{"compound": "T′-La2CuO4", "space_group": "I4/mmm", "system": "(100) surface, 9.9 Å film", "method": "PBEsol", "density of states within about 0.2 eV of the Fermi level [states/eV per atom]": 0.212}
{"compound": "(0001) Al2O3 surface", "space_group": "P3121", "system": "8.3 Å thick film", "method": "LDA", "electron affinity [eV]": 3.9, "lab value": "Al2O3 (amorphous): electron affinity 3 eV"}